Q: What does HSE06 on r²SCAN geometries give for an H atom (neighbours In at 1.74 Å (which has 4 O); nearest O at 2.55 and 2.84 Å) at an O vacancy holding one H (charge -1; as H on metal; the missing O was bonded to 2 In and 1 Ga; nearest metals Ga at 1.5 Å, In at 1.7 Å, In at 2.3 Å, Ga at 3.8 Å and In at 3.9 Å) in non-crystalline In–Ga–Zn oxide with [In]:[Ga]:[Zn] = 2:1:1 (remark: such values missed their lab check, which had only other elements; a learned potential made the glass; metals trap two of the electrons, and in HSE06 such forms are almost never as stable as charge +1)?
A: The ²H C_Q is 0.057 MHz and the EFG tensor asymmetry is 0.10.

Task: estimate the rev-vdW-DF2 result for splitting of chemisorbed SiH3Cl into adsorbed SiH2Cl and a hydrogen adatom on Si-terminated Mo5Si3(110) (remark: not checked against measurements).
Answer: energy change of the surface reaction, each species adsorbed on its own -0.74 eV

Q: What does harmonic transition-state theory on RPBE//rev-vdW-DF2 give for the reaction Al(hfac)(CH3)2* → Al(hfac)(CH3)* + CH3* on Ru(0001) (hfac: hexafluoroacetylacetonate) (remark: the reactant is unbound in this method, so this means little)?
A: The lg(k_fwd/s⁻¹) at 200 °C is 11.9, the lg(k_fwd/s⁻¹) at 300 °C is 12.1 and the lg(k_fwd/s⁻¹) at 400 °C is 12.2.

Task: estimate the RPBE//rev-vdW-DF2 result for Rh(CH2CHCH2)2 adsorbed on RhAl(110) exposing both Al and Rh atoms (remark: the same calculation in rev-vdW-DF2 missed its lab check).
Answer: formation energy, ΔE_form, using solid Rh, CH4 gas and H2 gas as references 7.12 eV

Q: What does r²SCAN give for a CuInP2S6-type monolayer of CuInP2S6 (at +1% biaxial strain, in a form with the mobile ion in the middle plane, moved towards the other metal, on the polar form's lattice) (remark: not checked against measurements)?
A: The total-energy difference E_tot − E_tot(polar) is 275.27 meV per 10-atom cell.

Q: What does RPBE//rev-vdW-DF2 give for adsorbed AlClF2 on Al-terminated Al3Ta(110) (remark: the same calculation in rev-vdW-DF2 missed its lab check on binding energies)?
A: The adsorption free energy in the harmonic approximation at 200 °C and 10 Pa is -0.44 eV, the adsorption free energy in the harmonic approximation at 300 °C and 10 Pa is -0.17 eV and the adsorption free energy in the harmonic approximation at 400 °C and 10 Pa is 0.09 eV.

Q: What does r²SCAN+rVV10//rev-vdW-DF2 give for *MoO(OH)Cl2 + *H → *MoOCl2 + *H2O on MoSi2(10-11) (hexagonal, Si-terminated) (remark: the same calculation in rev-vdW-DF2 missed its lab check)?
A: The barrier height from the separately adsorbed reactants is 1.83 eV.

Q: What does PBE0-D3(BJ)//ωB97X-D3(BJ) give for dissociative electron attachment to gas-phase SiFClBr2 yielding F⁻ and SiClBr2 (remark: not checked against measurements)?
A: The thermochemical onset at 0 K is 2.96 eV.

Q: What does HSE06 + Boltzmann transport with a constant mean free path give for Sr2PbGe2 (Cmmm) (r2SCAN cell and atomic positions, with b > c > a) (remark: not checked against measurements)?
A: The transverse orbital magnetoresistance Δρ/ρ at Bλ = 100 T nm (averaged over three axes) is 1.8 %, the transverse orbital magnetoresistance Δρ/ρ at Bλ = 1000 T nm (averaged over three axes) is 44 %, the orbital Δρ/ρ (B ∥ I, three-axis average, Bℓ = 100 T nm) is 0.39 % and the orbital Δρ/ρ (B ∥ I, three-axis average, Bℓ = 1000 T nm) is 7.0 %.

Q: What does r²SCAN ΔSCF give for Sb on Si's site in α-quartz SiO2 (P3221) (charge +1, atom: O with 1 Si at 1.67 Å and 1 Sb at 1.85 Å, 1.9 Å from the defect) (remark: such values missed their lab check)?
A: The O 1s XPS chemical shift relative to the defect-free host is 1.46 eV, the O 1s initial-state CLS vs. defect-free bulk is 2.21 eV and the ΔE_B(O 1s) due to final-state effects (vs. the pristine host) is -0.75 eV.

Q: What does r²SCAN ΔSCF on r²SCAN+rVV10 geometries give for an I atom (bonded to 3 W of the surface) of reacted EtI (split into C2H5 (on W) and I (on W)) on clean W(110) surface (surface coverage 0.88 nm⁻²) (remark: not checked against measurements; other products may be lower)?
A: The core-level I 3d5/2 binding-energy shift (relative to I bonded to C in gaseous EtI, after adding the adsorbate-free surface's work function) is -1.20 eV, the initial-state part of the I 3d5/2 shift (relative to I bonded to C in gaseous EtI, after adding the adsorbate-free surface's work function) is 1.99 eV and the final-state (screening) part of the I 3d5/2 shift (relative to I bonded to C in gaseous EtI, after adding the adsorbate-free surface's work function) is -3.19 eV.

Task: estimate the RPBE + a Boltzmann size-effect model result for Au2TiAl (Fm-3m) (monocrystalline with (001) top facet, current flow in the plane of that facet and normal to [110], zero surface specularity) (remark: not checked against measurements; its bulk resistivity comes from a calculation that missed its lab check; the lattice has imaginary phonons at 295 K in one or more functionals).
Answer: resistivity at 295 K for a film thickness of 5 nm 63.0 μΩ cm, resistivity at 295 K for a film thickness of 10 nm 57.0 μΩ cm and resistivity at 295 K for a film thickness of 20 nm 54.1 μΩ cm

Q: What does r²SCAN give for P_O in m-HfO2 (charge state +1, 3-fold coordinated O site, C1 symmetry)?
A: The d(P–O) at the defect is 1.775 Å and the net spin magnetic moment is 0 μ_B.

Q: What does PBEsol on r²SCAN geometries give for Sn diffusion via vacancies in TiAl3 (I4/mmm) (occupying the Al lattice site, associated with a missing Al atom) (remark: the same calculation in r2SCAN missed its lab check; an upper bound)?
A: The activation energy of diffusion at a fixed vacancy concentration is 0.56 eV.

Task: estimate the r²SCAN result for a Ga atom (bonded to 4 O; 3.53 Å from the defect) at an O vacancy holding one H (charge +1; as H on metal; the missing O was bonded to 2 In and 1 Ga; nearest metals Ga at 1.8 Å, In at 2.0 Å, In at 2.4 Å, Zn at 3.2 Å and Zn at 3.3 Å) in amorphous InGaZnO4 (cooled at 3 K/ps) (remark: such values missed their lab check; a learned potential made the glass).
Answer: ⁷¹Ga C_Q 22.4 MHz and EFG tensor asymmetry 0.34

Task: estimate the HSE06 ΔSCF on r²SCAN geometries result for a Ga atom (neighbours O at 1.84, 1.87 and 1.88 Å; H at 1.52 Å; nearest metal Zn at 2.94 Å; 1.52 Å from the defect) at an O vacancy holding one H (charge -1; as H on metal; the missing O was bonded to 3 Ga; nearest metals Ga at 1.5 Å, Ga at 1.7 Å, Ga at 2.1 Å, Ga at 3.2 Å and Ga at 3.4 Å) in amorphous Ga-Zn-O with Ga:Zn = 5:1 (remark: not checked against measurements; a learned potential made the glass; metals trap two of the electrons, and in HSE06 such forms are almost never as stable as charge +1; without the cell's charged background, about 0.2 eV higher per unit of positive charge).
Answer: ΔBE(Ga 2p) relative to the Ga mean in the defect-free film -0.69 eV